Simulation summary

crystal & space group & functional & absolute difference between the RPA and DFT formation energies [eV per atom] \\
\hline
HfTiPd$_{6}$ & Fm$\bar{3}$m & derived from ABINIT (r²SCAN) and from the RPA on formation and cohesion (on r²SCAN's orbitals) & 0.06 \\
Zr2(CN2)N2 & P-3m1 & derived from our DFT code (r²SCAN) and from the RPA on formation and cohesion (on r²SCAN's orbitals) & 0.18 \\
Cs$_{4}$CuAlTe$_{4}$ & I222 & derived from our DFT code (r²SCAN) and from the RPA on formation and cohesion (on r²SCAN's orbitals) & 0.04 \\
SrZr$_{2}$As$_{3}$ & P$\bar{3}$m1 & derived from VASP (SCAN) and from the RPA on formation and cohesion (on r²SCAN's orbitals) & 0.05 \\
ScIrSi & Pnma & derived from VASP (r²SCAN) and from the RPA on formation and cohesion (on r²SCAN's orbitals) & 0.09 \\
BaAl2S4 & I422 & derived from our DFT code (r²SCAN) and from the RPA on formation and cohesion (on r²SCAN's orbitals) & 0.05 \\
TiMoP$_{2}$ & Imm2 & derived from VASP (r²SCAN) and from the RPA on formation and cohesion (on r²SCAN's orbitals) & 0.05 \\
In(NO$_{2}$)$_{3}$ & R$\bar{3}$ & derived from VASP (r²SCAN) and from the RPA on formation and cohesion (on r²SCAN's orbitals) & 0.08 \\